{"compound": "Si", "space_group": "Fd-3m", "system": "Ti on Si's site at the coherent twin boundary on (111), charge 0", "method": "r2SCAN (VASP)", "net atomic charge of Ti from Bader analysis, site nearest the fault plane [e]": 1.2, "distance from Ti on the site closest to the fault plane to its nearest Si neighbor [Å]": 2.496, "Ti off-site displacement (site nearest the fault plane) [Å]": 0.02, "Bader charge of Ti far from the fault [e]": 1.2, "smallest titanium–silicon separation well away from the fault [Å]": 2.503, "Ti off-site displacement (far from the fault plane) [Å]": 0.00}
{"compound": "the reaction 2 MoO2Cl2(g) → Mo(s) + MoCl4(g) + 2 O2(g)", "method": "ωB97M(2) with measured sublimation enthalpies", "remark": "the same calculation in ωB97M-V missed its lab check", "reaction enthalpy ΔH at T = 298 K [eV]": 9.79}
{"compound": "the gas-phase dissociation Zr(NH2)2⁺ → Zr(NH2) + NH2⁺", "method": "ωB97M-V//ωB97X-D3(BJ)", "remark": "not checked against measurements; a ground state's spin is unsure", "energy change on dissociation at 0 K [eV]": 9.37}
{"compound": "alpha-cristobalite SiO2 (101) surface carrying 4.9 × 10¹⁴ single silanols/cm²", "system": "band of the C-C stretch of CH3 bonded to C (mixed with the wag of CH2 bonded to C and Si; one mode per cell) at the reacting site after the step O-H* + Si(nPr)Cl3 → O-Si(nPr)Cl2* + HCl, A_cell = 1.6 nm²", "method": "DFT-PBEsol", "remark": "the product may have lower forms", "mean internuclear distance r of the bonds taking part in the stretch [Å]": 1.521}